{"compound": "tetragonal NiIr₅", "space_group": "P4/mmm", "system": "(110) in-plane biaxial strain of -1%", "method": "r²SCAN", "lowest optical phonon at the zone centre (negative if imaginary) [cm⁻¹]": 81.33}
{"compound": "orthorhombic GaAl₂YN₄", "space_group": "Pmm2", "method": "r²SCAN", "lowest optical phonon at the zone centre (negative if imaginary) [cm⁻¹]": 131.2}
{"compound": "cubic MoWV₂", "space_group": "Fm3̄m", "system": "in the Ta₂WMo lattice", "method": "r²SCAN", "lowest optical phonon at the zone centre (negative if imaginary) [cm⁻¹]": 135.6}
{"compound": "LaCu2Ga3", "space_group": "P6/mmm", "method": "HSE06", "lowest optical phonon at the zone centre (negative if imaginary) [cm⁻¹]": 83.78}
{"compound": "Ba2GaNbO6", "space_group": "Fm-3m", "system": "-3% biaxial strain in the (111) plane", "method": "r2SCAN+D3(BJ)-ATM", "lowest optical phonon at the zone centre (negative if imaginary) [cm⁻¹]": 130.1, "mean electronic relative permittivity": 4.709, "long-wavelength refractive index (mean over directions)": 2.170, "birefringence (extraordinary less ordinary index)": 0.024}
{"compound": "tetragonal Sn₂NiFeNb₂", "space_group": "I4̄2d", "method": "r²SCAN", "lowest optical phonon at the zone centre (negative if imaginary) [cm⁻¹]": 96.48}
{"compound": "Ti2TaW5", "space_group": "C2/m", "system": "+1.5% biaxial strain in the (001) plane", "method": "PBEsol", "lowest optical phonon at the zone centre (negative if imaginary) [cm⁻¹]": 125.5}
{"compound": "Ir2PtNi", "space_group": "I-4m2", "system": "-0.75% biaxial strain in the (001) plane", "method": "HSE06", "lowest optical phonon at the zone centre (negative if imaginary) [cm⁻¹]": 139.9}
{"compound": "MgAg2Al2", "space_group": "C2/m", "system": "at 3 GPa", "method": "EAM (force field)", "remark": "doubtful: it relaxed to a cell whose proportions differ from the given one's by over 8%", "lowest optical phonon at the zone centre (negative if imaginary) [cm⁻¹]": 32.79}
{"compound": "tetragonal CdGeSe₂", "space_group": "P4/mmm", "method": "SevenNet-0 (machine-learned potential)", "lowest optical phonon at the zone centre (negative if imaginary) [cm⁻¹]": -130.5}
{"compound": "monoclinic lanthanum sulfide", "space_group": "C2/m", "method": "r²SCAN", "lowest optical phonon at the zone centre (negative if imaginary) [cm⁻¹]": 47.84, "mean lattice thermal conductivity at 300 K [W/(m K)]": 1.944, "mean lattice thermal conductivity at 300 K with a single isotope of each element [W/(m K)]": 1.946, "experiment": "La2S3 (phase not stated): thermal conductivity = 2.3 W/(m K) (293 K)"}
{"compound": "tetragonal bismuth tantalate", "space_group": "I4₁/amd", "method": "PBEsol", "lowest optical phonon at the zone centre (negative if imaginary) [cm⁻¹]": 42.70}
{"compound": "rhombohedral Al₄Ni", "space_group": "R3̄m", "method": "HSE06", "lowest optical phonon at the zone centre (negative if imaginary) [cm⁻¹]": 99.39}
{"compound": "Rb2H2Te", "space_group": "C2/c", "system": "+1.6% biaxial strain in the (100) plane", "method": "PBEsol", "lowest optical phonon at the zone centre (negative if imaginary) [cm⁻¹]": -112.0, "mean electronic relative permittivity": 3.644, "long-wavelength refractive index (mean over directions)": 1.909}
{"compound": "NaLi2AuI4", "space_group": "I-42m", "system": "on the lattice of NaLi2AgI4", "method": "PBEsol", "lowest optical phonon at the zone centre (negative if imaginary) [cm⁻¹]": 18.84, "mean electronic relative permittivity": 3.851, "long-wavelength refractive index (mean over directions)": 1.962, "birefringence (extraordinary less ordinary index)": 0.054}
{"compound": "orthorhombic InAuNiPd", "space_group": "Pmmm", "method": "HSE03", "lowest optical phonon at the zone centre (negative if imaginary) [cm⁻¹]": 89.66}
{"compound": "CsRbCa2Bi2", "space_group": "P4mm", "method": "BLYP", "lowest optical phonon at the zone centre (negative if imaginary) [cm⁻¹]": 35.39}
{"compound": "zinc-blende gallium arsenide", "space_group": "F4̄3m", "system": "applied [110]–[001] shear of +2.25%", "method": "GFN1-xTB (tight binding)", "lowest optical phonon at the zone centre (negative if imaginary) [cm⁻¹]": 208.5}
{"compound": "HfTiHg", "space_group": "P4/nmm", "method": "HSE06", "lowest optical phonon at the zone centre (negative if imaginary) [cm⁻¹]": 63.86}
{"compound": "rhombohedral SrSb₂SnO₆", "space_group": "R3", "system": "uniaxial strain ∥ [0001]: +3%", "method": "PBEsol", "lowest optical phonon at the zone centre (negative if imaginary) [cm⁻¹]": 58.03, "mean electronic relative permittivity": 4.127, "long-wavelength refractive index (mean over directions)": 2.031, "birefringence (extraordinary less ordinary index)": -0.057}
{"compound": "PdAuNiSn2", "space_group": "P3m1", "system": "+1% biaxial strain in the (10-10) plane", "method": "MACE-MPA-0 (machine-learned potential)", "lowest optical phonon at the zone centre (negative if imaginary) [cm⁻¹]": 54.48}
{"compound": "Al3B2N4Sb", "space_group": "R3m", "method": "r²SCAN", "lowest optical phonon at the zone centre (negative if imaginary) [cm⁻¹]": 35.10}
{"compound": "rhombohedral GaAl₂Lu₂N₅", "space_group": "R3̄m", "system": "uniaxial strain ∥ [11̄00]: -2.4%", "method": "PBEsol", "lowest optical phonon at the zone centre (negative if imaginary) [cm⁻¹]": 58.67, "mean electronic relative permittivity": 8.046, "long-wavelength refractive index (mean over directions)": 2.837}
{"compound": "tetragonal GaZnLa", "space_group": "P4/nmm", "method": "HSE06", "lowest optical phonon at the zone centre (negative if imaginary) [cm⁻¹]": 87.64}
{"compound": "tetragonal Ag₅MgSr", "space_group": "I4̄m2", "method": "HSE06", "lowest optical phonon at the zone centre (negative if imaginary) [cm⁻¹]": 61.73}
{"compound": "tetragonal Cd₂Mg₂Ca", "space_group": "I4/mmm", "method": "HSE06", "lowest optical phonon at the zone centre (negative if imaginary) [cm⁻¹]": 70.81}
{"compound": "tetragonal ReK₂RbO₄", "space_group": "I4̄", "system": "(001) in-plane biaxial strain of +1.6%", "method": "r²SCAN", "lowest optical phonon at the zone centre (negative if imaginary) [cm⁻¹]": 86.71}
{"compound": "hexagonal tungsten carbide", "system": "applied [0001]–[112̄0] shear of +2.25%", "method": "MACE-MPA-0 (machine-learned potential)", "lowest optical phonon at the zone centre (negative if imaginary) [cm⁻¹]": 572.2}
{"compound": "rhombohedral SrRbCsSe₂O₈", "space_group": "R3m", "method": "r2SCAN+D3(BJ)", "lowest optical phonon at the zone centre (negative if imaginary) [cm⁻¹]": -54.45, "mean electronic relative permittivity": 2.735, "long-wavelength refractive index (mean over directions)": 1.654, "birefringence (extraordinary less ordinary index)": -0.012}
{"compound": "rhombohedral IrLa₂Ba", "space_group": "R3m", "method": "vdW-DF-cx", "lowest optical phonon at the zone centre (negative if imaginary) [cm⁻¹]": 29.41}
{"compound": "tetragonal PtLaAs", "space_group": "I4₁md", "method": "PBEsol", "lowest optical phonon at the zone centre (negative if imaginary) [cm⁻¹]": 39.09}
{"compound": "Cu3Au-type Ni₃Mn", "method": "HSE12s", "lowest optical phonon at the zone centre (negative if imaginary) [cm⁻¹]": 194.4}